- reaction Ru(cod)(CO)3(g) + 2 H2(g) → Ru(s) + 4 C2H4(g) + 3 CO(g), cod: 1,5-cyclooctadiene: optB88-vdW//rev-vdW-DF2 (remark: this method missed its lab check, putting depositions too far uphill) electronic reaction energy 3.62 eV, reaction free energy with each gas at 1 bar (200 °C) 0.08 eV, reaction free energy with each gas at 1 bar (300 °C) -0.64 eV, reaction free energy with each gas at 1 bar (400 °C) -1.34 eV
- reaction Mo(CH2CHCH2)Cp(CO)2(g) + 3 CH3CH2OH(g) → Mo(s) + 8/3 CH3CHCH2(g) + 3 CH3CHO(g) + 2 CO(g): rev-vdW-DF2 (remark: this method missed its lab check, putting depositions too far uphill) electronic reaction energy 3.20 eV, reaction free energy with each gas at 1 bar (200 °C) -0.30 eV, reaction free energy with each gas at 1 bar (300 °C) -0.94 eV, reaction free energy with each gas at 1 bar (400 °C) -1.57 eV